Computed values

distorted, bare (100) slab of cubic TaN, surface N atom (bonded to 4 Ta, and to C of the adsorbate; 0.3 Å above the adsorbate-free surface's top heavy atom) beside intact adsorbed EtCOOH, adsorption density 0.65 nm⁻² by RPBE ΔSCF on r2SCAN+rVV10 geometries (remark: its lab check passed, but had no case like this; the thin slab distorts; the surface is metastable, as it has a lower form; the slab is probably too thin, so it may be 0.4 eV off; at best metastable, as a reacted form is lower) → N 1s core-level binding energy relative to EF (calibrated against one experimental peak) 398.56 eV, nitrogen 1s core-electron binding energy shift (ΔCEBE) from the same level in the substrate 0.11 eV
cristobalite-like germanium diselenide (space group I-42d), Co-on-Ge substitution by HSE06 (remark: a further charge may be stable; this method missed its lab check) → maximum stable charge state 0.00 e, lowest stable charge state q -2 e
zirconium silicate (space group I41/amd), complex of an O vacancy and a P-on-Si substitution, charge 0, spin 1/2, about Cs symmetry, nucleus: Si with 4 O at 1.62 to 1.63 Å, 7.3 Å from the atom with the most spin by r2SCAN on HSE06 geometries (remark: the isotropic part lacks core polarization) → isotropic hyperfine interaction with the ²⁹Si nucleus -8.72 MHz, ²⁹Si anisotropic hyperfine parameter b (with A∥ = a + 2b) -0.52 MHz
gas-phase reaction between MoF5 and SiCl3 yielding MoF4 and SiCl3F by abstraction by r2SCAN-D4//ωB97X-D3(BJ) (remark: the same calculation in ωB97M-V missed its lab check on transition metals' reaction enthalpies) → enthalpy of reaction at 298 K -200.8 kJ/mol
reaction Ni(acac)2* → Ni(CH3C(O)CHC(CH2)O)(acac)* + H* on Ni/Si-terminated NiSi(111) precovered with 1.3 acac per nm², 1.54 nm² cell, acac: acetylacetonate by harmonic transition-state theory on r2SCAN+rVV10//rev-vdW-DF2 (remark: the same calculation in rev-vdW-DF2 missed its lab check on clean surfaces' barriers; may be too fast, as any rise to the separated fragments isn't counted) → log10 of the forward rate constant in s⁻¹ at 200 °C 1.5, log10 of the forward rate constant in s⁻¹ at 300 °C 3.4, log10 of the forward rate constant in s⁻¹ at 400 °C 4.8, log10 of the reactive sticking coefficient at 300 °C, neglecting site blocking by the layer -0.4
indium arsenide, Mo-on-In substitution, charge state +1, 2 unpaired electrons, free-carrier scattering neglected, defect concentration 1 × 10²⁰ cm⁻³ by HSE06 (partly with r2SCAN force constants) + T-matrix and Boltzmann transport (remark: the same calculation in r2SCAN missed its lab check on dopants that give free carriers; the defect's scattering is probably a little low; leaves out scattering by the defect's spin or reorientation) → drop in κ_lat at T = 300 K 24 %, defect-induced thermal resistivity at 300 K 12 m K/kW
a-InGaZnO (In:Ga:Zn = 4:1:1), H atom (neighbours Zn at 1.59 Å (which has 3 O), In at 1.86 Å (4 O); nearest O at 2.27 and 2.51 Å) at an O vacancy with one H 2.9 Å away (charge 0; as H on metal; the missing O was bonded to 3 In and 1 Zn; the metals nearest to the vacant site are In at 2.1 Å, In at 2.2 Å, Zn at 2.3 Å, In at 2.3 Å and In at 3.6 Å) by LAK on r2SCAN geometries (remark: a learned potential made the glass; it may ionize in a larger cell; this form is never the stable one in HSE06) → integrated s spin density within the atom's PAW sphere 0.007 electrons
HfZrO4 (space group Pc), Si on Hf's site next to interstitial H, polar orthorhombic phase, Hf and Zr in alternate (001) planes, charge 0, spin 1/2, about C1 symmetry by HSE06 (remark: this charge is never the stable one) → total net spin on hydrogen atoms 0.22 electrons, total net spin on hafnium atoms 0.01 electrons, total net spin on oxygen atoms 0.35 electrons, total net spin on silicon atoms 0.39 electrons, total net spin on zirconium atoms 0.02 electrons
near-interface V_O–F complex for SiO2 on strain-relaxed Si0.5Ge0.5(001), 0.0 Å into the a-SiO2 from interface 1 by TASK (remark: one site in one model; its depth differs with its charge; the same calculation in HSE06 missed its lab check) → trap energy ET − EV for the +1/-1 transition, with respect to the Si0.5Ge0.5 valence band 0.23 eV
the reaction Mo(CH2CHCH2)Cp(CO)2* + O* → MoCp(CO)2* + CH2CH(CH2)O* on Mo(321) by r2SCAN+rVV10//rev-vdW-DF2 (remark: the same calculation in rev-vdW-DF2 missed its lab check; an adsorbate's ring lies on the surface, and has nearly left its metal; the path may rise further; the barrier may be far too high, as the path may not begin at the reactant's lowest pose; only an estimate, as no saddle converged) → ETS − EIS, with the reactants adsorbed separately as the initial state 1.93 eV
pristine Si0.5Ge0.5(100) with buckled dimers in a p(2×2) arrangement, intact adsorbed C2H4, adsorption density 0.82 nm⁻² by r2SCAN on r2SCAN+rVV10 geometries (remark: one random arrangement of the alloy) → vacuum-level shift upon adsorption (vs. the adsorbate-free surface) -0.33 eV
rutile titanium dioxide, Ti vacancy, net spin moment: 1 μB for charge -3, 0 μB for charge -4 by r2SCAN (remark: one charge is never the lowest (negative U); one charge would lose its carrier to a band; depends on the cell's size; such energies were too low in their lab check) → vertical emission energy for recombination of a conduction band electron with the defect in charge state -3 1.37 eV
reaction SiHCl3* → SiHCl2* + Cl* on Si-terminated NbSi2(10-12) precovered with 9.1 Cl per nm², slab area 1.53 × 10⁻¹⁴ cm² per cell by rev-vdW-DF2 (remark: this method missed its lab check on clean surfaces' barriers; the surface itself rearranges; the layer rearranges into a lower form than its reference; an adsorbed state may be short-lived; the layer has a lower arrangement that the search missed; counts from the reactant's rearranged layer; the top may be too high, as its layer is in a higher form than the reactant's; the search may have missed a lower arrangement of the layer; may include a further rebuilding of the surface) → forward activation barrier from the adsorbed reactant 2.17 eV
α-cristobalite SiO2(101) with 4.9 single silanols per nm², C atom (in a molecule with no bond to the surface; bonded to 3 H and N; one of 2 alike) of intact adsorbed SiH3(NMe2), coverage 0.61 per nm² by r2SCAN ΔSCF on r2SCAN+rVV10 geometries (remark: its lab check passed, but had no case like this) → C 1s BE (vs. E_vac of the adsorbate-free surface, one-point calibration to experiment) 291.50 eV
sinoite (disilicon dinitride oxide), Ni-on-Si substitution, charge -2, spin 1, about C1 symmetry, nucleus: Si with 1 O at 1.64 Å and 3 N at 1.65 to 1.76 Å, 3.16 Å from the atom with the most spin by PBEsol on HSE06 geometries → integrated spin magnetization in the atom's Voronoi volume 0.007 electrons
polar Pca2_1 Hf0.5Zr0.5O2(001) slab between the (110) faces of two molybdenum electrodes shorted together, N = 8 cation planes, ordered solid solution, bcc Mo coherently strained to the film, abrupt single-domain slab, P measured from cubic Fm-3m fluorite, one monolayer of Al in place of the top electrode's first plane, polarized away from the top interface by RPBE on r2SCAN+rVV10 geometries (remark: the same calculation in HSE06 missed its lab check; an electrode reconstructed) → electron barrier height for polarization directed away from the interface 1.12 eV, n-type Schottky barrier with polarisation pointing towards the interface 1.30 eV, hole injection barrier at the electrode from which the polarization points away 3.03 eV, depth of the valence-band maximum below the electrode Fermi level (P toward the interface) 2.84 eV